Calculated properties

We ran r²SCAN on CoIrNi2Cu4 (Pm) (1 + 1 superlattice) and found that its calculated band gap is 0.00 eV.
When monoclinic TiNbRe2 (#12) is calculated with r²SCAN, the DOS within ~0.4 eV of E_F is 0.583 states/eV per atom.